monoclinic In2SeS2 in Cm, monoclinic
functional: r2SCAN
electronic permittivity by r2SCAN: 7.76

Rh3Ga4 in P4/mmm
functional: BEEF-vdW
volume: 16 Å³ per atom

trigonal GaTi36O18 in P3m1, trigonal
functional: r2SCAN
net moment: 0.0 μB per atom

thiogallate-type CdAl2S4
functional: r2SCAN+U, scaled to measurement
energy of Mn²⁺'s emission from r2SCAN+U: 2.15 eV

orthorhombic Cd3BeO4 in Pnma, orthorhombic
functional: r2SCAN
density: 6.40 g/cm³
energy above competing phases: 127 meV/atom
cohesive energy: 3.86 eV/atom

YRhIn in P-62m
functional: r2SCAN
volume: 21 Å³ per atom

tetragonal Pt8Pb(411) slab in I4/mmm, tetragonal
functional: r2SCAN
work function: 5.1 eV

Ba3Si4Te in I4/mcm
functional: HSE06 with spin-orbit coupling
calculated band gap: 1.3 eV